Calculated properties

## Ti5Si3 thermal ALD with alternating TiF4 and SiH4 pulses, TiF4 first, on Ti5Si3(0001) with mixed Si–Ti termination, doses: 10 Pa for 2 s then 100 Pa for 10 s, with 5 s purges
a mean-field microkinetic model on rev-vdW-DF2 (worse than guessing on published processes) results
remark: this model missed its lab check; some by-products' volatility is assumed; whether it grows is reversed if a metal atom can join or leave the film with one halogen; self-limited growth, off the film's composition
net Si growth per cycle (200 °C): 0.23 atoms/nm²
net Ti growth per cycle (200 °C): 0.24 atoms/nm²
net Si growth per cycle (300 °C): 6.7 atoms/nm²
net Ti growth per cycle (300 °C): 3.3 atoms/nm²

## amorphous ternary oxide containing indium and gallium in a mole ratio of 1 to 1, O atom (bonded to 1 In and 2 Ga; 2.85 Å from the defect) at an O vacancy holding one H (charge +1; as H on metal; the missing O was bonded to 2 In and 2 Ga; nearest metals Ga at 2.1 Å, In at 2.2 Å, Ga at 2.4 Å, In at 2.9 Å and In at 3.4 Å)
r2SCAN results
remark: such values missed their lab check; a learned potential made the glass; the structure isn't a minimum in HSE06
quadrupole coupling C_Q of ¹⁷O: 5.87 MHz
field-gradient asymmetry η: 0.75

## InGaZnO4 (R3m) doped with tungsten to 4.9×10²⁰ atoms/cm³ (4% of the indium sites), crystal with Ga and Zn in separate layers, periodic array of neutral dopants, at the undoped r2SCAN lattice, site symmetry 3m, no spin-orbit coupling
LAK on r2SCAN geometries results
remark: not checked against measurements; dopant states pin the Fermi level, so the carrier count is an estimate
shift of the valence band edge on doping (aligned at the host's cores): -0.002 eV
spectral weight kept by the valence band edge: 99 %
share of the valence band edge on W: 0.0 %
spin splitting of the valence band edge (minority minus majority): 0.001 eV
shift of the conduction band edge on doping (aligned at the host's cores): 0.001 eV
spectral weight kept by the conduction band edge: 87 %

## bare Ta(110), C atom (in C14H17Ru; bonded to 2 H and 2 C; one of 2 alike) of reacted Ru(EtCp)2 (split into C14H17Ru (on Ta) and H (on Ta)), coverage 0.81 per nm²
PBEsol ΔSCF on r2SCAN+rVV10 geometries results
remark: its lab check passed, but had no case like this; other products may be lower; a charge-transfer final state, so the main line may lie higher
core-level C 1s binding energy (from the Fermi level, calibrated to one measured line): 285.27 eV

## initially bare InP(110), after adsorbing 8.2 HCl per nm², 1.47 nm² cell
r2SCAN+rVV10 results
remark: a rebuilt layer, which a real surface needn't reach; this method missed its lab check on level shifts
shift of the vacuum level from the unmodified surface (against the potential deep in the slab): 0.16 eV

## bare C54-TiSi2(001), surface Si atom (bonded to Si and 4 Ti, and to Mo of the adsorbate; 0.1 Å below the adsorbate-free surface's top heavy atom) beside intact adsorbed MoOCl4, coverage 0.64 per nm²
r2SCAN on r2SCAN+rVV10 geometries results
remark: the thin slab distorts; the surface is metastable, as it has a lower form; partly dissociated, with a bond stretched by over 18%; at best metastable, as a reacted form is lower
Bader charge of Si (ground state): -0.39 e
Bader charge of Si (with the core hole, counting its charge): -1.01 e

## HfSi2 [Cmcm], C49 structure, axes c < a < b, in tension along [100], other stresses relaxed
PBEsol results
true tensile stress (at 1% tensile strain): 1.94 GPa
true tensile stress (at 2.5% tensile strain): 4.72 GPa
true tensile stress (at 5% tensile strain): 9.04 GPa
true tensile stress (at 7.5% tensile strain): 12.8 GPa
true tensile stress (at 10% tensile strain): 15.8 GPa

## bare buckled-dimer Si(100)-p(2×2) surface, gain peak (mostly the antisymmetric deformation of CH3 bonded to N) in the infrared difference spectrum (after less before, reacting groups only, field normal to the surface, 20 cm-1 line width) of the step Hf(NEtMe)4 → Hf(NEtMe)3* + NEtMe*, 1.2 nm² cell
r2SCAN+rVV10 results
remark: not checked against measurements; the product may have lower forms
infrared intensity gained (per cell, as that of one line of the same height): 7.5 km/mol